Computed values

With PBEsol ΔSCF on r2SCAN+rVV10 geometries, we obtain for an S atom (bonded to H and C, and to Zn of the surface) of intact adsorbed EtSH on fluorinated wurtzite ZnO(10-10), with 11.9 F per nm² (coverage 0.75 per nm²) (remark: not checked against measurements; the surface is metastable, as it has a lower form; a bond of the surface opens) a shift in sulfur 2p3/2 binding energy from that of sulfur bonded to hydrogen and carbon in ethanethiol vapour of 1.51 eV.